Calculated properties

CdHg3ZnSe5 (Imm2) (at 8 GPa) was studied in r²SCAN, where its longest distance from Cd to its first shell of neighbours equals 2.548 Å and its change in volume equals -10.86 %.
monoclinic Cd₅ZnMgTe₇ (Cm, No. 8) (under 2 GPa pressure) was studied in HSE06, where its longest distance from Cd to its first shell of neighbours equals 2.802 Å and its change in volume equals -4.417 %.
NaLiCdO2 (C2/m) (+2.25% biaxial strain in the (001) plane) was studied in HSE06, where its longest distance from Cd to its first shell of neighbours equals 2.161 Å and its strain normal to the (001) plane equals -1.482 %.
monoclinic ordered Cd₀.₅Hg₀.₅Se (Cm, No. 8) ((001)-plane biaxial strain: -1.5%) was studied in r²SCAN, where its longest distance from Cd to its first shell of neighbours equals 2.654 Å and its strain normal to the (001) plane equals 1.847 %.
Within r²SCAN, Cd2Sn3O8 (C2/m) (at 3 GPa) is found to have a longest distance from Cd to its first shell of neighbours of 2.385 Å and a change in volume of -2.584 %.
Within r²SCAN, triclinic Hg₂Cd₄S₄TeSe (P1, No. 1) is found to have a longest distance from Cd to its first shell of neighbours of 2.813 Å.
Within r²SCAN, Cd2Ag3 (Immm) (-1.5% uniaxial strain along [001]) is found to have a longest distance from Cd to its first shell of neighbours of 3.044 Å and a mean transverse strain of 0.565 %.
Sr2CdAsSb (Cmc21) (+1.5% biaxial strain in the (010) plane) was studied in HSE06, where its longest distance from Cd to its first shell of neighbours equals 3.016 Å and its strain normal to the (010) plane equals -1.054 %.
orthorhombic CdAuCsSe₂ (Cmme, No. 67) was studied in r²SCAN, where its longest distance from Cd to its first shell of neighbours equals 2.705 Å.
Within HSE06, orthorhombic Cd₂MgSe₃ (Cmc2₁, No. 36) ((001)-plane biaxial strain: -2%) is found to have a longest distance from Cd to its first shell of neighbours of 2.654 Å and a strain normal to the (001) plane of 1.716 %.
monoclinic ZnCd₅SeS₃Te₂ (Cm, No. 8) ((010)-plane biaxial strain: -2%) was studied in HSE06, where its longest distance from Cd to its first shell of neighbours equals 2.814 Å and its strain normal to the (010) plane equals 2.079 %.
monoclinic ordered Cd₀.₄Hg₀.₆S₀.₂Te₀.₈ (Cm, No. 8) (ε_[010] = -1.6%, uniaxial) was studied in r²SCAN, where its longest distance from Cd to its first shell of neighbours equals 2.859 Å and its mean transverse strain equals 0.543 %.